We ran r2SCAN on Y2AlIrMo2O12 (P21) and found that its magnetic moment is 0.00 μB per atom.
We ran r2SCAN on Sr2C3 (C2/m) and found that its bulk modulus B0 is 69 GPa.
We ran r²SCAN+U on iron oxyfluoride (Cmmm) and found that its formation energy is -2.05 eV atom⁻¹.
When the (0001) surface of Sr2Ni3 (R-3m) is calculated with the study of adsorption in BEEF-vdW (on RPBE's structures), the BEEF-vdW ensemble spread of the N* binding energy is 0.38 eV.
We ran r2SCAN on ScSiTe (P3̄m1) and found that its density ρ is 4.44 g/cm3, its decomposition energy (negative if stable) is 234 meV atom⁻¹, its cohesive energy (E_coh) is 4.42 eV atom⁻¹ and its Fermi-level density of states is 0.20 per eV per atom.
We ran r2SCAN on Ti8IrPt7Ge8 (Pm) and found that its shear modulus μ is 79 GPa and its Young's modulus E is 209 GPa.
When a (0001)-oriented hexagonal Laves phase Mn₂Co₃Ge surface is calculated with r2SCAN, the electron work function is 4.30 eV.
We ran r2SCAN on Mn₂C (Pnnm) and found that its shear modulus μ is 81 GPa and its Young's modulus E is 205 GPa.
We ran r2SCAN on a neutral O vacancy in CaCu3Co4O12 (Im-3) and found that its total magnetic moment difference (cell with one vacancy minus perfect cell) is 4.06 μB.
When Cu₂HgSnTeS₃ (Cm) is calculated with HSE06, the calculated lowest direct bandgap is 0.63 eV, the calculated electronic band gap Eg with SOC included is 0.60 eV, the density ρ is 5.89 g/cm3 and the decomposition energy (negative if stable) is 50 meV atom⁻¹.
When CaAg₂Cd₁₀ (Fmmm) is calculated with r²SCAN+rVV10, the shear modulus μ is 23 GPa and the Young's modulus E is 62 GPa.
When Lu₂O₂Te (Pnma) is calculated with r2SCAN, the density ρ is 8.84 g/cm3 and the cohesive energy (E_coh) is 6.51 eV atom⁻¹.
We ran r2SCAN on a neutral Se-site vacancy (V_Se) in Cu₂HgSnSe₂S₂ (C2) (Se-rich chemical potentials) and found that its energy of formation is 1.48 eV.
We ran r2SCAN on Y2AlC (P63/mmc) and found that its formation energy is -0.33 eV atom⁻¹.
When Al₂Rh₄O₉ (P3̄c1) is calculated with HSE06, the calculated lowest direct bandgap is 3.16 eV, the density ρ is 6.89 g/cm3 and the decomposition energy (negative if stable) is 68 meV atom⁻¹.
We ran HSE06 on Cd₂BeO₃ (Cmc2₁) and found that its calculated lowest direct bandgap is 2.41 eV.
We ran BEEF-vdW on V2Re (I4/mmm) (compare: mixture) and found that its energy of formation ΔEf at the BEEF-vdW level is -0.326 eV atom⁻¹, its Bayesian error estimate for the energy of formation (BEEF-vdW) is 0.016 eV atom⁻¹, its spread of ΔE = E − E(competing-phase mixture) is 1 meV atom⁻¹ and its proportion of ensemble members predicting it to be more stable than the competing-phase mixture is 100 %.
When Cs₆Ta₅NbBrF₃₅ (P1) is calculated with r²SCAN+rVV10, the atomic volume is 17.9 A^3/atom.
We ran r²SCAN (on a learned potential's structures, which DFT didn't relax again where its forces were small, with any size correction from that potential's own relaxations) on scheelite-type hafnium germanate (ion: Cu, by: interstitial, directions: 1) (remark: here with no correction for the supercell's size) and found that its lowest energy barrier for long-range migration of interstitial Cu is 0.77 eV.
When LaMo₆Se₆S₂ (R3̄) is calculated with PBEsol, the formation energy is -0.87 eV atom⁻¹.
We ran SCAN on ZrMoO₄ (P2₁/c) (remark: the magnetic order is undecided) and found that its maximum local moment m_max is 0.20 μB, its saturation magnetization is 0.00 T, its absolute value of the spin polarization at EF is 0.00 % and its lowest energy among non-FM spin configurations, referenced to FM is -3 meV per magnetic atom.
We ran r2SCAN on Ti₂TaOs₂Au₂ (I4/mmm) and found that its magnetic moment is 0.00 μB per atom.
We ran r2SCAN on a (116)-oriented CaPt₂In₇ surface (I4/mmm) and found that its electron work function is 4.05 eV.
We ran RPBE on a (101)-oriented Lu₆Y₆Ni₂CuGa₃Ge₆ surface (Pm) and found that its RPBE molecular adsorption energy of N₂ is -1.64 eV.